{"compound": "Li5O5Ta", "space_group": "C2/m, #12", "system": "substitutional Co on the Li site, 4i position, fractional coordinates 0.29, 0, 0.15", "method": "DD-RSH-CAM", "remark": "further charges may be stable", "(+4/+2) level relative to the valence band maximum [eV]": 0.30, "(+4/+2) level's depth below the conduction band minimum [eV]": 7.00, "(+2/+1) level relative to the valence band maximum [eV]": 2.65, "(+2/+1) level's depth below the conduction band minimum [eV]": 4.65, "(+1/−1) level relative to the valence band maximum [eV]": 6.40, "(+1/−1) level's depth below the conduction band minimum [eV]": 0.90}
{"compound": "Al2Ba2O5", "space_group": "Imma, #74", "system": "O self-interstitial", "method": "DD-RSH-CAM", "remark": "further charges may be stable; The perfect crystal gains by a distortion that a defect or a carrier set off in another calculation, so it is probably unstable at 0 K, and these numbers are for the undistorted form", "(−1/−2) level relative to the valence band maximum [eV]": 2.38, "(−1/−2) level's depth below the conduction band minimum [eV]": 3.22}
{"compound": "brannerite-type zinc metavanadate", "system": "(100) surface, outermost layer half a plane of Zn, subsurface O", "method": "r²SCAN", "change in distance of the outermost Zn atoms from the slab midplane on relaxation [Å]": -0.78}
{"compound": "Al3BC3", "space_group": "P63cm", "system": "B vacancy, site 4b at 1/3 2/3 0.26", "method": "r2SCAN with HSE06 band edges", "remark": "further charges may be stable", "(0/−1) level relative to the valence band maximum [eV]": 1.34, "(0/−1) level's depth below the conduction band minimum [eV]": 1.23, "(−1/−2) level relative to the valence band maximum [eV]": 1.85, "(−1/−2) level's depth below the conduction band minimum [eV]": 0.73, "(−2/−3) level relative to the valence band maximum [eV]": 2.36, "(−2/−3) level's depth below the conduction band minimum [eV]": 0.22}
{"compound": "In2P4Sr3", "space_group": "Pnnm, #58", "system": "(100) surface, outermost layer half a plane of Sr, subsurface In, from the bulk band edges", "method": "HSE06", "conduction band minimum below the vacuum level [eV]": 2.28}
{"compound": "Ba2InO6Ru", "space_group": "Fm-3m, #225", "system": "(100) surface, outermost layer InRuO4, subsurface O, from the bulk band edges", "method": "HSE06", "ionisation energy [eV]": 6.41}
{"compound": "dibarium nitride", "space_group": "R-3m, #166", "system": "(10-11) surface, outermost layer Ba, subsurface N", "method": "r2SCAN+rVV10", "WF [eV]": 2.21}
{"compound": "BaLaAlTe4", "space_group": "P21/m", "system": "(001) surface, ending in Ba over Te, from the bulk band edges", "method": "r2SCAN+rVV10", "conduction band minimum below the vacuum level [eV]": 2.17}
{"compound": "Ag2MgSnTe4", "space_group": "I-4, #82", "system": "(103) surface, outermost layer Te, subsurface Mg, Te and Ag and, on the other side, outermost layer Sn, subsurface Te and Ag", "method": "r2SCAN+rVV10", "average surface energy [J/m2]": 0.46, "tensile surface stress averaged over both faces and all in-plane directions [N/m]": 0.1}
{"compound": "rutile germanium dioxide", "system": "substitutional Ga on the Ge site", "method": "r2SCAN with HSE06 band edges", "remark": "further charges may be stable", "ZPL position for electron capture by a center of charge 0 [eV]": 3.07, "reorganization energy for electron capture by the q = 0 defect [eV]": 1.04, "average phonon energy for electron capture in charge state 0 [meV]": 64, "Huang–Rhys factor S (lower bound, electron capture, q = 0)": 16.2, "classical energy barrier to non-radiative electron capture by the defect in charge state 0 [eV]": 0.99, "luminescence peak if a centre of charge 0 captures an electron radiatively [eV]": 2.03}
{"compound": "orthorhombic CoMnSi", "space_group": "Pnma, #62", "system": "(100) surface, outermost layer Mn, subsurface Co", "method": "r²SCAN", "change in distance of the outermost Mn atoms from the slab midplane on relaxation [Å]": -0.22}
{"compound": "Al6F21NaRb2", "space_group": "C2, #5", "system": "H interstitial", "method": "r2SCAN with HSE06 band edges", "remark": "By its imaginary polar vibration the perfect crystal would distort at 0 K, and these numbers are for the undistorted form", "number of unpaired electrons per defect of charge +1": 0.00, "number of unpaired electrons per defect of charge 0": 1, "number of unpaired electrons per defect of charge -1": 0.00}
{"compound": "OS3Zn4", "space_group": "P-43m, #215", "system": "(100) surface, outermost layer half a plane of Zn, subsurface OS, from the bulk band edges", "method": "HSE06", "conduction band minimum below the vacuum level [eV]": 3.75}
{"compound": "Bi2Ca2Se5", "space_group": "P-3m1, #164", "method": "r2SCAN+rVV10 with HSE06 band edges", "p-type pinning energy E_pin(p) − E_VBM [eV]": 0.36, "n-type doping limit below the CBM [eV]": 0.40}
{"compound": "lead tetraborate", "space_group": "Pmn21, #31", "system": "B self-interstitial", "method": "r2SCAN with HSE06 band edges", "remark": "further charges may be stable", "zero-phonon energy for hole capture at a centre of charge +2 [eV]": 3.58, "relaxation energy for hole capture in charge state +2 [eV]": 1.46, "⟨ħω⟩ (h⁺ capture, initial q = +2) [meV]": 87, "Huang–Rhys factor (lower bound) for hole capture in the +2 charge state": 16.7, "classical barrier for nonradiative hole capture in charge state +2 [eV]": 0.77, "peak photon energy emitted if hole capture by the +2 charge state is radiative [eV]": 2.12}
{"compound": "ScSn2", "space_group": "I41/amd, #141", "system": "(001) surface, outermost layer 2 Sn, subsurface Sc and, on the other side, outermost layer Sc, subsurface Sn", "method": "r²SCAN", "average surface energy [J/m2]": 0.80, "tensile surface stress averaged over both faces and all in-plane directions [N/m]": 0.5}
{"compound": "Rb2Mg5As4", "space_group": "Cmcm", "system": "As vacancy, site 8f at 0 0.27 0.1", "method": "r2SCAN+rVV10 with HSE06 band edges", "PL FWHM (300 K, electron capture, initial charge +2) [eV]": 0.33}
{"compound": "Cu2SSe3SnZn", "space_group": "P1, #1", "system": "substitutional Mn on the Sn site", "method": "r2SCAN with HSE06 band edges", "remark": "further charges may be stable", "number of unpaired electrons per defect of charge 0": 3, "number of unpaired electrons per defect of charge -1": 4, "number of unpaired electrons per defect of charge -2": 5}
{"compound": "AlCuHg2Te4", "space_group": "Pmn21, #31", "system": "(100) surface, outermost layer Hg2Te2, subsurface CuAlTe2 and, on the other side, outermost layer CuAlTe2, subsurface Hg2Te2", "method": "r2SCAN+rVV10", "average surface energy [J/m2]": 0.34, "tensile surface stress averaged over both faces and all in-plane directions [N/m]": 0.3}
{"compound": "zinc selenide", "system": "substitutional In on the Zn site complexed with a Zn-site vacancy", "method": "r²SCAN", "(0/−1) level relative to the valence band maximum [eV]": 0.20}
{"compound": "Ba2C6MgN6O6", "space_group": "R-3, #148", "system": "O-site vacancy, μ_i fixed by the host's decomposition phases", "method": "r2SCAN with HSE06 band edges", "remark": "further charges may be stable", "defect formation enthalpy with the Fermi energy at midgap [eV]": 2.35}
{"compound": "CuO6Y3", "space_group": "P-1, #2", "system": "substitutional N on the O site, 2i position, fractional coordinates 0.15, 0.29, 0.39", "method": "r2SCAN with HSE06 band edges", "zero-phonon energy for hole capture at a centre of charge -1 [eV]": 2.01, "relaxation energy for hole capture in charge state -1 [eV]": 0.65, "⟨ħω⟩ (h⁺ capture, initial q = -1) [meV]": 42, "Huang–Rhys factor (lower bound) for hole capture in the -1 charge state": 15.4, "classical barrier for nonradiative hole capture in charge state -1 [eV]": 0.72, "peak photon energy emitted if hole capture by the -1 charge state is radiative [eV]": 1.37}
{"compound": "ordered Mg0.25Hg0.5Cd0.25Te", "space_group": "I-42m, #121", "system": "(001) surface, outermost layer half a plane of Hg, subsurface 2 Te, from the bulk band edges", "method": "HSE06", "ionisation energy [eV]": 5.53}
{"compound": "O6RhSr2Ta", "space_group": "I4/m, #87", "system": "substitutional Li on the Sr site, optimal growth conditions for forming the defect", "method": "r2SCAN with HSE06 band edges", "remark": "further charges may be stable", "defect formation enthalpy with the Fermi energy at midgap [eV]": 0.68}
{"compound": "ordered LiTa0.5Nb0.5O3", "space_group": "R3, #146", "system": "substitutional Ti on the Nb site", "method": "HSE06", "(+3/+2) level relative to the valence band maximum [eV]": 1.22, "(+3/+2) level's depth below the conduction band minimum [eV]": 3.93}
{"compound": "TaNb5C4", "space_group": "C2/m", "system": "(100) surface, ending in Nb2C over TaNbC2", "method": "r²SCAN", "WF [eV]": 4.21}
{"compound": "gallium nitride", "system": "substitutional In on the Ga site complexed with substitutional Li on the Ga site", "method": "r²SCAN", "E_bind (positive = bound) for (In_Ga–Li_Ga)^+1 from In_Ga^0 + Li_Ga^+1 [eV]": 0.05, "E_bind (positive = bound) for (In_Ga–Li_Ga)^0 from In_Ga^0 + Li_Ga^0 [eV]": 0.05, "E_bind (positive = bound) for (In_Ga–Li_Ga)^-1 from In_Ga^0 + Li_Ga^-1 [eV]": 0.04, "E_bind (positive = bound) for (In_Ga–Li_Ga)^-2 from In_Ga^0 + Li_Ga^-2 [eV]": 0.01}
{"compound": "In4Pd2Sc", "space_group": "P4/mmm, #123", "system": "(100) surface, outermost layer PdIn2, subsurface ScPdIn2", "method": "r²SCAN", "WF [eV]": 4.36}
{"compound": "Cr9In7S24", "space_group": "Cm, #8", "system": "(010) surface, outermost layer In, subsurface 2 S, InCr2S4, 2 S, Cr and CrS, from the bulk band edges", "method": "r²SCAN", "ionisation energy [eV]": 5.74}
{"compound": "strontium arsenide", "space_group": "Pnma, #62", "system": "neutral As-site vacancy, As-rich chemical potential, lattice site 4c, frac. coords. [0.15, 0.25, 0.3]", "method": "r2SCAN+rVV10", "formation energy before relaxation [eV]": 4.16, "net moment change [μ_B]": 1}
{"compound": "β-silicon nitride", "system": "substitutional Fe on the Si site, optimal growth conditions for forming the defect", "method": "r2SCAN with HSE06 band edges", "defect formation enthalpy with the Fermi energy at midgap [eV]": 1.78}
{"compound": "ilmenite-type ZnSnO3", "space_group": "R-3", "system": "(10-17) surface, ending in O over ZnO and SnO, from the bulk band edges", "method": "r²SCAN", "ionisation energy [eV]": 7.67}